Calculated properties

Crystal; Symmetry; System; Method; Calculated band gap [eV]
Cd6ZnS7; I-4m2; -; DFT-r2SCAN; 1.75
CuPt-ordered InP₀.₅As₀.₅; -; uniaxially strained by -1% along [0001]; PBE0; 1.26
ordered W₀.₇₅Mo₀.₂₅Se₁.₂₅Te₀.₇₅; P3m1, #156; strained +3% in shear between [11-20] and [0001]; HSE06@PBE; 1.09
HfPb₅C₃Ge₃; P3m1, #156; at a pressure of 4 GPa; DFT-PBE; 0.00